Task: estimate the r²SCAN + spin-orbit coupling result for free carriers (electrons) in CeLi2P2 (space group P-3m1) (remark: The undoped crystal's own electrons and holes change the coefficient by 10 μV/K or more up to 10¹⁹ per cm³ at 600 K and up to 10²¹ at 900 K, and the second set's often at heavier doping and lower temperature too. Those values, of which some even have their sign reversed, hang on the gap, and on giving electrons and holes the same relaxation time. r2SCAN usually makes a gap too narrow. HSE06 gives these bands a gap of 1.36 eV; The electrons are so heavy that they may hop rather than move in bands, which the calculation assumes).
Answer: thermoelectric power at 600 K and a carrier density of 1e+18 cm⁻³ 753 μV K⁻¹, thermoelectric power at 600 K and a carrier density of 1e+19 cm⁻³ -361 μV K⁻¹, thermoelectric power at 600 K and a carrier density of 1e+20 cm⁻³ -581 μV K⁻¹ and thermoelectric power at 600 K and a carrier density of 1e+21 cm⁻³ -390 μV K⁻¹

Task: estimate the DFT-r2SCAN result for Bi7Ta3O18 (space group P1).
Answer: maximum piezoelectric energy-harvesting figure of merit (FOM) 2.8 GPa